Crystal & Space group & Theory & Magnetic moment per atom [μB per atom] \\
\hline
AgCoSnO₄ & Imma, No. 74 & PBE+U & 0.00 \\
ordered K₀.₅Rb₀.₅Fe₂As₂ & Cmmm, No. 65 & DFT (PBE) & 0.33 \\